Pd2GeSi2 (space group I4/mmm) / DFT (PBEsol) / density: 7.084 g/cc / mean nearest-neighbor separation: 2.489 Å / a-axis length: 3.958 Å / unit-cell edge length c: 10.23 Å / average Pd-site bond length (4 nearest neighbors): 2.434 Å
CaLaTa2O6 (space group Fm-3m) / DFT (PBE) / density: 7.974 g/cc / mean nearest-neighbor separation: 2.192 Å / a-axis length: 8.095 Å / average Ta-site bond length (6 nearest neighbors): 2.024 Å
Mn6ZnGe (space group P4/mmm) / DFT (PBE) (remark: not the ground state) / density: 8.037 g/cc / mean nearest-neighbor separation: 2.491 Å / a-axis length: 4.991 Å / unit-cell edge length c: 3.878 Å / average Zn-site bond length (12 nearest neighbors): 2.583 Å
MgCAg3 (space group Pm-3m) / DFT (PBEsol) / density: 7.617 g/cc / mean nearest-neighbor separation: 2.318 Å / a-axis length: 4.281 Å / average Ag-site bond length (2 nearest neighbors): 2.141 Å
Al8P7Sb (space group Cm) / DFT (PBE) / density: 2.631 g/cc / mean nearest-neighbor separation: 2.395 Å / a-axis length: 25.93 Å / b lattice parameter: 3.955 Å / unit-cell edge length c: 6.848 Å / cell angle beta (conventional cell): 95.01 °
InAuS (space group Cmme) / DFT-LDA / density: 7.243 g/cc / mean nearest-neighbor separation: 2.431 Å / a-axis length: 5.974 Å / b lattice parameter: 10.38 Å / average Au-site bond length (2 nearest neighbors): 2.287 Å
LaMoSb3 (space group Pbcm) / DFT (PBE) / density: 7.617 g/cc / mean nearest-neighbor separation: 2.931 Å / a-axis length: 13.40 Å / b lattice parameter: 6.412 Å / unit-cell edge length c: 6.089 Å / average Mo-site bond length (8 nearest neighbors): 2.852 Å
Fe3Al (triiron aluminide) (space group Pm-3m), 12 GPa / DFT (PBEsol) / density: 7.321 g/cc / mean nearest-neighbor separation: 2.499 Å / shortest Fe nearest-neighbor distance: 2.499 Å [lab value: Fe3Al (Fm-3m) at ambient pressure: density 6.7 g/cm³]